Computed values

| Crystal | Symmetry | System | Method | Work of adhesion to GaN(10−10) (PBEsol) [J/m2] | Wetting ratio with the (10−10) surface of GaN calculated using the PBEsol functional | PBEsol-calculated interface energy on a GaN(10−10) substrate [J/m2] |
|---|---|---|---|---|---|---|
| hafnium monoboride (HfB) | Cmcm | partner: GaN(10-10) | DFT (PBEsol) | 2.23 | 0.56 | 1.52 |
| CrB-type zirconium monosilicide | - | partner: GaN(10-10) | DFT (PBEsol) | 1.84 | 0.51 | 1.72 |